Compound	Theory	Work of separation W$_{sep}$ [J m⁻²]	Closest atomic contact across the interface [angstrom]	Interface dipole barrier [eV]
C2/c ZnSiO3(100) on Ibam SiS2(100)	r2SCAN+rVV10	0.29	2.40	1.34